Computed values

- CaLi$_2$GeO$_4$ (space group I$\bar{4}$2m), Va$_{Ca}$ defect: HSE transition level above valence band (+2/-1) 0.96 eV, transition level below conduction band (+2/-1) 5.22 eV, transition level above valence band (-1/-2) 1.14 eV, transition level below conduction band (-1/-2) 5.03 eV
- In$_2$Mg$_2$Se$_5$ (space group P$\bar{3}$m1), Se$_{i}$ defect: HSE transition level above valence band (+2/0) 0.47 eV, transition level below conduction band (+2/0) 0.98 eV